SrPtIn2 in #63 was studied in r2SCAN, where its formation energy equals -0.80 eV per atom.

MnFeBeB in #26 was studied in r2SCAN, where its largest site-resolved magnetic moment equals 2.42 μB, its saturation magnetisation μ_0M_s equals 1.37 T, its abs((N_↑ − N_↓)/(N_↑ + N_↓)) at EF equals 24 % and its energy advantage of parallel spin alignment over the best alternative arrangement equals 125 meV per magnetic atom.

iridarsenite (IrAs2) was studied in r2SCAN+rVV10, where its theoretical density equals 10.83 g/cm3, its energy relative to the most stable decomposition products equals -123 meV/atom and its crystal binding energy relative to isolated atoms equals 5.13 eV per atom. When it is measured, the density is 10.83 g/cm³ (arsenopyrite, 298 K).

Within r2SCANh, Lu3CuSiS7 in #173 is found to have a net magnetization of 0.00 μ_B/atom.

Within r2SCAN, K2Cu(CO3)2 in #43 is found to have a formation energy of -1.61 eV per atom.

LaVOSe2 in #12 was studied in r2SCAN, where its largest site-resolved magnetic moment equals 1.86 μB, its saturation magnetisation μ_0M_s equals 0.00 T, its abs((N_↑ − N_↓)/(N_↑ + N_↓)) at EF equals 0.0 % and its energy advantage of parallel spin alignment over the best alternative arrangement equals -65 meV per magnetic atom.

Within r2SCAN+D4, CONCl in #4 is found to have an atomic volume of 17.6 Å³ per atom.

Within r2SCAN+rVV10, K2SnBr6 in #4 is found to have a theoretical density of 3.76 g/cm3, an energy relative to the most stable decomposition products of 37 meV/atom and a crystal binding energy relative to isolated atoms of 2.90 eV per atom. In experiments on K2SnBr6 (phase not stated), the density is 3.783 g/cm³.

BaHf(BO3)2 in #167 (start: r²SCAN) was studied in GW (G₀W₀@r2SCAN), where its theoretical band-gap energy equals 7.64 eV.

Within PBE, Dy3PtAl3Si2 in #189 is found to have an atomic volume of 19.4 Å³ per atom.

Tl3NbS4 in I-43m was studied in HSEsol, where its formation energy equals -0.69 eV per atom.

Within HSE06, Sr2Fe2OS2F2 in #139 is found to have a theoretical band-gap energy of 2.86 eV.

cubic Laves phase YCo2 in #227 was studied in PBE, where its formation energy equals -0.19 eV per atom.

LaBeB in P63/mmc was studied in r2SCAN, where its theoretical density equals 5.33 g/cm3, its crystal binding energy relative to isolated atoms equals 4.61 eV per atom and its electronic density of states at the Fermi level N(EF) equals 0.893 per eV per atom.

Within r2SCAN+D4, Si2(NH3)NH3Cl10 in #1 is found to have an atomic volume of 21.0 Å³ per atom.

Li2Mn3V2Cl12 in #12 was studied in PBE, where its atomic volume equals 21.9 Å³ per atom.